Nb8C2N (space group #12) | r2SCAN | EFG Vzz (C): 1.34 ×10²¹ V/m² | EFG asymmetry parameter η at the C site: 0.87 | EFG Vzz (N): -1.64 ×10²¹ V/m² | EFG asymmetry parameter η at the N site: 0.38 | modulus of the nitrogen nuclear quadrupole coupling e²Qq/h: 0.811 MHz | highest pure quadrupole resonance frequency of nitrogen: 0.685 MHz
W-Ni-Rh compound WNi2Rh2 (space group #12) | r2SCAN | EFG Vzz (W): 5.82 ×10²¹ V/m² | EFG asymmetry parameter η at the W site: 0.55 | EFG Vzz (Ni): -0.64 ×10²¹ V/m² | EFG asymmetry parameter η at the Ni site: 0.70 | modulus of the nickel nuclear quadrupole coupling e²Qq/h: 2.51 MHz | highest pure quadrupole resonance frequency of nickel: 1.35 MHz